Computed values

crystal; space group; case; theory; remark; result; experiment
BiSbTe2Se; R3m; -; r²SCAN+rVV10; -; magnetic moment 0.00 μB per atom; -
lithium niobium oxide (Li3Nb5O14); R3; -; HSE06; -; calculated band gap 4.72 eV; -
Tl2TiTa2WO11; C2/c; -; r2SCAN; -; "density 9.35 g/cm³; energy above competing phases 50 meV/atom; cohesive energy 6.33 eV/atom"; -
calcium iron oxide (Ca3Fe2O7); Cmc21; -; r2SCAN; the magnetic order is undecided; "largest atomic moment 3.14 μB; magnetisation 0.00 T; size of the spin polarisation at Fermi level 0.00 %; lead of parallel spins over the best other order -1 meV per magnetic atom"; -
Ag2Al intermetallic; Cmcm; -; r²SCAN+rVV10; -; "density 8.28 g/cm³; energy above competing phases 5 meV/atom; cohesive energy 3.41 eV/atom; states at Fermi level 0.26 per eV per atom"; Ag2Al (Mg type (hP2), P63/mmc): density = 8.12 g/cm³
niobium germanide (Nb19Ge5); Pmmm; (001) surface plane; r2SCAN; -; surface energy 2.20 J/m²; -
BeInAlSiAs4; I-4; -; r²SCAN+rVV10; -; magnetic moment 0.00 μB per atom; -
CdSe2O5; C2/c; -; HSE06; -; "calculated least direct gap 4.71 eV; calculated band gap with spin-orbit coupling 4.63 eV"; -
B2 VRu; -; -; r2SCAN; -; bulk modulus 250 GPa; -
calcium bismuth oxide (Ca2Bi2O7); Imma; -; HSE06; -; calculated least direct gap 1.90 eV; -
strontium bismuth cadmium oxide (Sr3Bi4CdO12); P1; -; HSE06; -; formation energy -1.57 eV per atom; -
K3Bi3Ti4V2O18; Pm; -; r2SCAN; -; magnetic moment 0.00 μB per atom; -
ThBeSbN; P4/nmm; -; r2SCAN; -; formation energy -1.09 eV per atom; -
tantalum oxide (Ta3O2); P4/mmm; (001) surface plane; r2SCAN; -; surface energy 1.75 J/m²; -
Ti2WOs intermetallic; Fm-3m; -; r2SCAN; -; "shear modulus 71 GPa; Young's modulus 193 GPa"; -
zinc aluminum tin phosphide (ZnAl2SnP4); I-4; temperature: 300; r2SCAN; -; "lattice thermal conductivity in its best direction at 300 K by the Boltzmann equation in r2SCAN 29.92 W/(m K); mean lattice thermal conductivity with one isotope of each element at 300 K by the Boltzmann equation in r2SCAN 30.89 W/(m K); share of the heat-carrying phonons' scattering that is by four-phonon collisions at 300 K by the Boltzmann equation in r2SCAN 6.1 %; free path beyond which half of the heat is carried at 300 K by the Boltzmann equation in r2SCAN 754.6 nm; lattice thermal conductivity along a at 300 K by the Boltzmann equation in r2SCAN 29.92 W/(m K); lattice thermal conductivity along b at 300 K by the Boltzmann equation in r2SCAN 29.92 W/(m K)"; -
CuZnGe3P5; P1; -; r²SCAN+rVV10; -; bulk modulus 91 GPa; -
lanthanum iridium silicide (La2IrSi); Amm2; -; Eliashberg theory (on r²SCAN's linear response, with PBEsol's spin-orbit correction); -; "coherence length without defects in r2SCAN, with any correction for spin-orbit coupling 42 nm; product of λ and the phonons' mean square energy in r2SCAN, with any correction for spin-orbit coupling 128 meV²; logarithmic mean energy of the phonons that couple in r2SCAN, with any correction for spin-orbit coupling 7.7 meV"; -
Ca4LuO(BO3)3; Cm; -; HSE06; -; calculated least direct gap 6.25 eV; -
Na2CdBr4; Pbam; -; r²SCAN+rVV10; -; magnetic moment 0.00 μB per atom; -
SmPN2; Pmmn; -; G0W0@r²SCAN; 4f levels left out; "least direct gap by G0W0 from r2SCAN 3.29 eV; excess of the least direct gap over the band gap by G0W0 from r2SCAN 1.04 eV"; -
rhenium iridium boride (ReIrB); P63mc; -; r2SCAN; -; magnetic moment 0.00 μB per atom; -
PmCu2BS4; I-42m; -; r2SCAN; -; "shear modulus 36 GPa; Young's modulus 96 GPa"; -
zinc bismuth antimonide (Zn2BiSb3); P41; -; r2SCAN; -; magnetic moment 0.00 μB per atom; -